HSE06 gives As replacing Hf in monoclinic HfO2 (P2_1/c) (charge 0, spin 1/2, about C1 symmetry, nucleus: O with 1 As at 1.81 Å and 2 Hf at 2.12 to 2.14 Å, 1.81 Å from the atom with the most spin) (remark: this charge is never the stable one) a principal ¹⁷O hyperfine value (smallest in size) of 3.58 MHz, a principal ¹⁷O hyperfine value (middle in size) of 4.03 MHz, a principal ¹⁷O hyperfine value (largest in size) of -24.7 MHz and a core-polarization part of the isotropic ¹⁷O hyperfine coupling of 7.45 MHz.

HSE06 gives Ge replacing Al in corundum (Al2O3) (charge -2, spin 1/2, about C3 symmetry, nucleus: O with 3 Al at 1.78 to 1.86 Å, 2.73 Å from the atom with the most spin, mean of 3 alike) (remark: this charge is never the stable one) a principal ¹⁷O hyperfine value (smallest in size) of -29.4 MHz, a principal ¹⁷O hyperfine value (middle in size) of -29.4 MHz, a principal ¹⁷O hyperfine value (largest in size) of -43.2 MHz and a core-polarization part of the isotropic ¹⁷O hyperfine coupling of 3.09 MHz.